- non-crystalline SiO2 having 1.4 free OH groups per nm² of surface, one impact of a neutral 25 eV Cl atom, impacting along the normal, with in-plane distances of 0.34 Å from O (0.6 Å below the surface top) and 1.46 Å from Si (1.2 Å below the surface top), at 0 K: r²SCAN molecular dynamics (remark: the slab is thin for this impact; one trajectory, not a mean; a learned potential made the glass) maximum depth d_max of Cl below the topmost host atom (negative above it) 1.70 Å